According to r²SCAN+rVV10, bismuth(III) selenide (Bi2Se3) (space group C2/m) has a total magnetic moment per atom of 0.0 μ_B/atom.
At the HSE06 level, CuMg14AlO16 (space group Pmmm) shows a total magnetic moment per atom of 0.0 μ_B/atom.
At the r²SCAN level, NbW7 (space group P4/mmm) shows a total magnetic moment per atom of 0.0 μ_B/atom.
According to r²SCAN, NaAg2In5 (space group Immm) has a total magnetic moment per atom of 0.0 μ_B/atom.